First-principles data

crystal  space group  functional  ρ(300 K) [μΩ cm]
PtSeTe  P3m1, No. 156  DFT-PBEsol  22